Computed values

Calculations on Pb₃P₂O₈ (C2/c, No. 15) with HSE06 yield a computed minimum direct band gap of 4.64 eV.